Ru at the Al site of the Σ3 (112) symmetric tilt grain boundary about [11̄0] in L1₂ Al₃Sc, solute concentration per unit boundary area: 0.61 nm⁻² / PBEsol (remark: not checked against measurements) / E_seg at the most stable site vs. the same site type in bulk Al₃Sc (negative if bound): -0.21 eV